Computed values

Task: estimate the rev-vdW-DF2 result for DySbTe3 [R3m].
Answer: density 6.69 g/cm³ and energy above competing phases 34 meV/atom

Q: What does r²SCAN+rVV10 give for a (20-1) slab of Hf2CoIn [C2/m] (spin-paired calculation)?
A: The work function is 3.87 eV.

Q: What does HSE06 give for Sn7TeI12 [R-3]?
A: The theoretical band gap is 1.74 eV.

Q: What does r2SCAN give for ScRu2Sb [Fm-3m]?
A: The density is 9.59 g/cm³, the energy above competing phases is -97 meV/atom, the cohesive energy is 5.45 eV/atom and the states at Fermi level is 0.04 per eV per atom.

Q: What does r2SCAN give for BaV2O6 [C222]?
A: The electronic permittivity by r2SCAN is 3.60.

Q: What does r²SCAN+U give for V_Ni⁰ in NiSn(BO3)2 [R-3]?
A: The change of the net moment by a vacancy is -4 μB.

Q: What does r2SCAN give for Zr10In3Sb3 [Fmm2]?
A: The volume is 22.4 Å³/atom.

Task: estimate the r2SCAN result for Ta2WGa2 [P4/mbm].
Answer: density 14.32 g/cm³, cohesive energy 6.13 eV/atom and states at Fermi level 0.272 per eV per atom

Q: What does r2SCAN give for ScTiN2 [R-3m]?
A: The formation energy is -2.07 eV/atom.

Q: What does r2SCAN give for TiV3N4 [Pm-3m]?
A: The formation energy is -1.43 eV/atom.

Task: estimate the vdW-DF-cx result for Sr2Bi2Se5 [P-3m1].
Answer: formation energy -1.13 eV/atom

Q: What does PBEsol give for V4Cr5 [I4/mmm]?
A: The bulk modulus is 243 GPa.

Q: What does the study of doping limits (r²SCAN, against HSE06's band edges) give for M'-ErTaO4?
A: The n-type doping limit below the conduction-band bottom is 0.45 eV and the p-type doping limit above the valence-band top is 1.15 eV.

Q: What does r2SCAN give for Ba5Ga4Se10 [Cmme]?
A: The formation energy is -1.58 eV/atom.

Task: estimate the r²SCAN+U result for Ca8La8Mn7Fe8SiO48 [P1].
Answer: bulk modulus 188 GPa

Task: estimate the r2SCAN result for TaAl2 [I41/amd].
Answer: formation energy -0.27 eV/atom